At the r2SCAN meta-GGA level, an O atom (bonded to 1 In, 1 Ga and 1 Zn; 2.60 Å from the defect) at interstitial H (charge -1; as H on metal; nearest metals Zn at 1.8 Å, In at 1.9 Å, Zn at 2.7 Å, Ga at 2.7 Å and In at 2.8 Å) in amorphous InGaZnO4 of low density (5.24 g/cm³) (remark: such values missed their lab check; a learned potential made the glass; usually not the lowest form at this charge; includes a lasting rearrangement of the glass) shows a ¹⁷O quadrupolar coupling constant C_Q of 5.28 MHz and an electric-field-gradient (EFG) asymmetry η of 0.30.